Simulation summary

PBE0-D3(BJ) predicts that gaseous BiMe2(NMe2) has a min. d(Bi-C) (central atom–ligand) of 2.243 Å, a longest Bi–C distance from central atom to ligand of 2.258 Å, a d(Bi-N), centre to ligand of 2.153 Å, an intrinsic atomic orbital charge on the central Bi of 0.86 e and a central-atom Bi charge from Bader charge analysis of 1.13 e.
PBE0-D3(BJ) gives gaseous BiMe2Ph a min. d(Bi-C) (central atom–ligand) of 2.242 Å, a longest Bi–C distance from central atom to ligand of 2.248 Å, an intrinsic atomic orbital charge on the central Bi of 0.72 e and a central-atom Bi charge from Bader charge analysis of 0.98 e.
PBE0-D3(BJ) gives gaseous BiMe2(tBu) a min. d(Bi-C) (central atom–ligand) of 2.251 Å, a longest Bi–C distance from central atom to ligand of 2.299 Å, an intrinsic atomic orbital charge on the central Bi of 0.67 e and a central-atom Bi charge from Bader charge analysis of 0.91 e.
ωB97X-D3(BJ) gives gaseous Bi(vinyl)3⁺ (doublet, cation of: trivinylbismuth) a minimum Bi–C distance between central atom and ligand of 2.169 Å, a longest centre–ligand distance r_max(Bi–C) of 2.181 Å, a minimum C-Bi-C angle of 107 ° and a largest C–Bi–C bond angle of 108 °.